Compound & Space group & Case & Functional & Remark & Result \\
\hline
CeN & Fm-3m & (110) surface, ending in CeN over CeN & DFT-r2SCAN & - & E_vac − E_F 2.4 eV \\
CdZn3Se4 & P-43m, no. 215 & chromium dopant on a zinc site (CrZn) & r2SCAN with HSE06 band edges & - & (+/0) level relative to the valence band maximum 0.72 eV; (+/0) level's depth below the conduction band minimum 1.37 eV; (0/-) level relative to the valence band maximum 2.04 eV; (0/-) level's depth below the conduction band minimum 0.06 eV \\
BiAl2S4 & P4/nnc, no. 126 & (110) face, terminated by half a layer of Bi over S & DFT-r2SCAN & - & energy of occupied surface states above the valence band maximum 0.21 eV; bulk CBM minus lowest unoccupied surface-state energy 0.90 eV; isotropic part of the surface stress tensor (positive for tension) 0.1 N/m \\
TiNb2Se6 & C2/m & - & r2SCAN+rVV10 & - & area-normalized exfoliation energy 24.3 meV/Å²; layer exfoliation energy (ΔE_exf) 86 meV per atom; exfoliation energy E_exf referenced to a more stable stacking sequence 24.6 meV/Å²; Fermi-level DOS of the isolated layer 0.55 per eV per atom; monolayer WF 5.18 eV \\
Be2C & Fm-3m, no. 225 & beryllium self-interstitial (Be(i)), defect formation energy minimized over growth conditions & r2SCAN with HSE06 band edges & further charges may be stable & E_form at the VBM (q = +2) 2.57 eV; E_form at the VBM (q = +1) 4.41 eV; E_form at the VBM (q = 0) 6.30 eV \\
C15 NbCo2 & - & (111) face, terminated by 3 Co over Nb & DFT-r2SCAN & - & E_vac − E_F 5.0 eV \\
SrZrF6 & Cmme, no. 67 & sulfur dopant on a fluorine site (SF), Wyck. pos. 8m, x/a = 0, y/b = 0.08, z/c = 0.15 & r2SCAN with HSE06 band edges & further charges may be stable & no. of unpaired electrons for defect charge +3 0.00; no. of unpaired electrons for defect charge +1 0.00; no. of unpaired electrons for defect charge 0 1; no. of unpaired electrons for defect charge -1 0.00 \\
Ag3TaTe2Se2 & Cmm2, no. 35 & (110) face, terminated by half a layer of Ag over Te & r2SCAN+rVV10 & - & γ_surf 0.4 J/m^2 \\
beta-Si3N4 & - & oxygen–phosphorus complex (ON–PSi) & PBE0 & - & (2+/0) level relative to the valence band maximum 2.18 eV; (0/2-) level relative to the valence band maximum 4.91 eV \\
MgCd2ZnO4 & Imma, no. 74 & indium dopant on a cadmium site (InCd), Wyck. 4a, frac. coords. 0 0 0 & r2SCAN with HSE06 band edges & further charges may be stable; Its formation energy is below zero at every Fermi level, so either the crystal takes up this defect in bulk, or a competing phase that would limit it isn't listed & (+/0) level relative to the valence band maximum 1.92 eV; (+/0) level's depth below the conduction band minimum 0.01 eV \\
ZrTi2C2 & R-3m, no. 166 & (10-11) face, terminated by half a layer of Zr over Ti & DFT-r2SCAN & - & E_vac − E_F 2.9 eV \\
α-Al2O3 & - & chlorine–chlorine complex (ClO–ClO) & DFT-HSE06 & shallow levels aren't counted & highest thermodynamically stable charge state 2 e; lowest stable charge state 0 e \\